## polar orthorhombic (Pca21) Hf0.5Zr0.5O2 with Te on 12.5% of the cation sites, stress-free, one quasi-random Hf14Zr14Te4O64 cell, single domain, axis 1 the long one and 3 along the polarization as counted from fluorite
r2SCAN+rVV10 results
remark: not checked against measurements
elastic modulus C44: 92 GPa
elastic modulus C55: 94 GPa
elastic modulus C66: 115 GPa

## an O vacancy with added H near the interface of amorphous HfO2 on amorphous In2O3, 5.4 Å into the amorphous HfO2 from interface 1
DFT (r2SCAN) results
remark: one site in one model; shallow levels aren't counted; the passivant doesn't stay bonded at the defect; includes a wider rearrangement of the stack
lowest-formation-energy charge state across the whole amorphous In2O3 band gap: 3 e

## OH-terminated amorphous SiO2 (4.1 OH nm⁻²), reaction O-H* + Mo(PhEt)2 → O-Mo(PhEt)(PhEt·H)* (Mo(PhEt)2 = bis(ethylbenzene)molybdenum) at a full inhibitor layer of bis(dimethylamino)dimethylsilane (bound by SiMe2(NMe2)2 + H* → SiC4H12N* + C2H7N; 2.1 per nm²), supercell area of 1.45 nm²
r2SCAN+rVV10 results
remark: not checked against measurements; one patch of a glass that a learned potential made; the slab has a lower form
ΔE_TS (vs. separated reactants): 1.52 eV
reaction barrier from the adsorbed state: 2.25 eV
ΔE‡ shift of the TS level by the inhibitor (inhibited − uninhibited, best site on each): 1.62 eV
reaction energy before product desorption, relative to the separated reactants: 0.60 eV

## monoclinic hafnia, Si substitutional on Hf (Si_Hf), q = +1, S = 1/2, approximately C1 symmetry
PBEsol on HSE06 geometries results
net spin magnetization summed over all Hf sites: -0.01 electrons
net spin magnetization summed over all O sites: 1.01 electrons
net spin magnetization summed over all Si sites: -0.01 electrons

## Co(MeCp)2 adsorbed on bare Cu(111), coverage 1.14 per nm², intact
r2SCAN+rVV10 results
remark: this method missed its lab check
binding energy to the surface (negative if bound): -1.29 eV

## a-Si3N4 slab terminated by NH2 (4.3 nm⁻²) and NH (4.3 nm⁻²), inhibitor layer of iodoethane (bound by EtI + H* → C2H5* + HI), supercell area of 1.16 nm²
rev-vdW-DF2//r2SCAN+rVV10 results
remark: r2SCAN+rVV10 missed its lab check on layers' densities and losses; one patch of a glass that a learned potential made; the full layer is unfavourable at 200 °C and 100 Pa; the slab has a lower form; this layer may not form
reaction energy per additional molecule on increasing the coverage from 4.3 to 5.2 nm⁻²: 0.46 eV
reaction energy per additional molecule on increasing the coverage from 5.2 to 6 nm⁻²: 0.77 eV

## missing oxygen atom in amorphous Ga-Zn oxide with an Ga-to-Zn atomic ratio of 5:1, realization no. 6 of the 174-atom cell, electron chemical potential at the CBM, atomic reference ½O2
HSE06 (relaxed in HSE06) results
remark: a learned potential made the glass; not checked against measurements
E_form,min + E_mig (long-range), charge +2: 5.46 eV

## bare W(110) surface, reaction [C2H5O]* + HfCp2Me2 → Me* + [C2H5O]Hf(C5H5)2Me (HfCp2Me2 = bis(cyclopentadienyl)dimethylhafnium) at a full inhibitor layer of ethanol (bound by EtOH → C2H5O* + ½ H2; 6.7 per nm²), less one molecule per cell,, supercell area of 1.48 nm²
r2SCAN+rVV10 results
remark: an inhibitor lifts off the surface, over an unknown barrier; includes a rearrangement of the surface; the reference layer relaxed to a lower form
Hf–O distance between the reacting atoms in the transition state: 2.08 Å
Hf–C distance between the reacting atoms in the transition state: 2.75 Å
C–W distance between the reacting atoms in the transition state: 3.17 Å

## Si–O bond cleavage in the silicon oxynitride cluster model Si(OSiH3)2(NH2)-OSiH3 by F⁻ in aqueous solution, explicit solvation by 3 further H2O, 1 mol dm⁻³ etchant, associative mechanism as an alternative to the lowest route found
ωB97M-V/C-PCM//B3LYP-D4 results
remark: this method missed its lab check
ΔG‡ at 25 °C (maximum rise in G from the reactants or any prior minimum): 80.0 kJ/mol

## the reaction Ta((CH3)3CN)(N(CH3)2)2(NH3)* → Ta((CH3)3CN)(N(CH3)2)2* + NH3* on N-terminated ε-TaN(10-11)
harmonic transition-state theory on RPBE//rev-vdW-DF2 results
log10(k_f/s⁻¹) at 200 °C: 9.3
log10(k_f/s⁻¹) at 300 °C: 10.1
log10(k_f/s⁻¹) at 400 °C: 10.7
log10 of the reverse rate coefficient in s⁻¹ per surface site at 300 °C, for unit coverages of the reacting species: -3.2

## thiophene adsorbed on bare TiN(100), coverage 0.86 per nm², intact
r2SCAN+rVV10 results
remark: this method missed its lab check
binding energy to the surface (negative if bound): -1.29 eV

## AlCl3/θ-CuAl2(001) (Al-terminated)
optB88-vdW//rev-vdW-DF2 results
remark: the same calculation in rev-vdW-DF2 missed its lab check
ΔE_ads (negative for stable adsorption): -1.92 eV
ΔE_f (vs. Al(s), HCl(g), H2(g)): -5.21 eV

## cluster of 4 Cu atoms on adsorbate-free Si(100) in the p(2×2) buckled-dimer reconstruction, most stable of the structures adsorbed flat
r2SCAN+rVV10 results
minimum Cu–Cu distance within the cluster: 2.39 Å
shortest bond length to surface Si: 2.35 Å
Bader charge transfer from the cluster to the support (positive when the cluster loses electrons): 0.23 e
net spin magnetization of the cluster by Hirshfeld partitioning: 0.0 Bohr magnetons
cluster adhesion energy referenced to the unrelaxed gas-phase cluster in its supported shape (positive means bound): 8.47 eV

## wz-GaN:Mg,Ti with 16.7% Mg and 16.7% Ti as percentages of all cation sites, (0001) thin film under -2% biaxial strain, one quasirandom Ga32Mg8Ti8N48 supercell
DFT (r2SCAN) results
remark: not checked against measurements
ε_11^S (static, ⊥ c): 10.42
c-axis static dielectric constant, strain-clamped: 11.99

## substrate-free brookite-type TiO2 film ((100) orientation, 6 cation layers), hkl in the 9.2 × 5.4 × 5.1 Å cell setting, 1 H2O/28 Å² adsorbed on each face
r2SCAN on r2SCAN+rVV10 geometries results
remark: not checked against measurements; these methods wrongly put other TiO2 phases below rutile
relative energy (bulk P42/mnm rutile plus free H2O at 0 K taken as zero): 84.6 meV per cation
parent-crystal energy referenced to the bulk P42/mnm rutile phase: -28.7 meV per cation

## pristine Ru(0001), C atom (in C2H6N; bonded to 3 H and N; one of 2 alike) of the adsorbed product of the step Ti(NMe2)4 → Ti(NMe2)3* + NMe2*, θ = 0.99 nm⁻²
RPBE ΔSCF on r2SCAN+rVV10 geometries results
remark: its lab check passed, but had no case like this; the product may have lower forms
Fermi-referenced C 1s XPS binding energy calibrated to a single measured peak: 285.21 eV

## bare, unpassivated (10-10) AlN, surface Al atom (bonded to 3 N, and to Cl of the adsorbate; 0.1 Å below the adsorbate-free surface's top heavy atom) beside reacted SiCl4 (split into Cl3Si (on Al and N) and Cl (on Al)), θ = 1.08 nm⁻²
PBEsol ΔSCF on r2SCAN+rVV10 geometries results
remark: its lab check passed, but had no case like this; its calibration, in a metal, may not carry over; other products may be lower
binding energy E_b of the aluminum 2p3/2 level with respect to the vacuum level of the surface without adsorbates (calibrated to one measured line): 77.89 eV

## a-InGaO (In:Ga = 3:1), O atom (bonded to 1 In and 2 Ga; 3.18 Å from the defect) at interstitial H (charge +1; as a hydroxyl; nearest metals Ga at 2.4 Å, In at 2.5 Å, Ga at 2.5 Å, In at 2.6 Å and In at 3.3 Å)
DFT (r2SCAN) results
remark: not checked against measurements; a learned potential made the glass; without the cell's charged background, about 0.2 eV higher per unit of positive charge; with the core hole its sign may differ
ΔE_B(O 1s, initial state) with respect to the pristine-film O average: -0.12 eV
initial-state O 1s core-level binding energy shift relative to the same atom in the defect-free structure: 0.06 eV

## orthorhombic molybdenum mononitride (Pnma, #62), Al substitutional on N (Al_N), chemical potentials bounded by the elemental phases or spontaneous vacancy formation, competing compounds not considered
PBEsol on r2SCAN geometries results
remark: not checked against measurements; the perfect host can distort, which makes this less sure
Al impurity formation energy in the Mo-rich limit, referenced to bulk Al: 4.89 eV
Al impurity formation energy in the N-rich limit, referenced to bulk Al: 5.96 eV

## the reaction cyclo[CCCH2CHCHCHCHCH2]* → cyclo[CCCH2CHCHCHCHCH]* + H* on Al/Ir-terminated IrAl(110)
harmonic transition-state theory on r2SCAN+rVV10//rev-vdW-DF2 results
remark: the same calculation in rev-vdW-DF2 missed its lab check on barriers
log10(k_f/s⁻¹) at 200 °C: -3.4
log10(k_f/s⁻¹) at 300 °C: -0.4
log10(k_f/s⁻¹) at 400 °C: 1.7
log10 of the reverse rate coefficient in s⁻¹ per surface site at 300 °C, for unit coverages of the reacting species: -0.3

## ilmenite phase of KNbO3, zero applied stress
HSE06 on r2SCAN+rVV10 geometries results
remark: not checked against measurements; the ilmenite-type cell's phonons weren't tested
energy above the perovskite phase: 3.5 meV per formula unit

## isolated W adatom on Mo(110) under 3% biaxial tensile strain
r2SCAN+rVV10 results
remark: this method missed its lab check on metal adatoms
adsorption energy relative to the free atom (negative = bound): -6.614 eV

## Be (P63/mmc), cleavage on the (10-10) plane, cut between atomic planes 1.31 Å apart
DFT (r2SCAN) results
traction at a rigid opening displacement of 1.05 Å: 22.0 GPa
traction at a rigid opening displacement of 1.4 Å: 10.5 GPa
traction at a rigid opening displacement of 1.9 Å: 4.14 GPa
traction at a rigid opening displacement of 2.6 Å: 1.84 GPa
traction at a rigid opening displacement of 3.6 Å: 0.61 GPa

## TiN(111)–orthorhombic Hf0.5Zr0.5O2–TiN(111) sandwich structure with its oxygen content raised by 5.6 atoms/nm², O atom (bonded to 3 Ti at 2.19 to 2.21 Å and 2 Zr at 2.32 to 2.39 Å; 3.0 Å from the defect's centre; 1.4 Å outside the electrode's outer plane that the polarization points away from) at C on O's site (1.4 Å outside the electrode's outer plane that the polarization points away from) in a stack
r2SCAN ΔSCF results
remark: atoms' shifts narrowly missed their lab check; one small model of the interface; the oxide has a head-to-head domain wall
O 1s BE shift vs. the same atom without the defect: -0.19 eV